Computed values

am-InGaZnO<sub>4</sub>, O atom (bonded to 1 In, 1 Ga and 2 Zn; 3.36 Å from the defect) at interstitial H (charge -1; as a hydroxyl; nearest metals Zn at 2.2 Å, Zn at 2.3 Å, Ga at 2.4 Å, In at 2.7 Å and In at 3.0 Å) by LAK on r²SCAN geometries (remark: such values missed their lab check; a learned potential made the glass; it may ionize in a larger cell; metals trap two of the electrons, and in HSE06 such forms are almost never as stable as charge +1; includes a lasting rearrangement of the glass; the sign means little, as η is near 1) → ¹⁷O quadrupolar coupling constant C_Q 2.23 MHz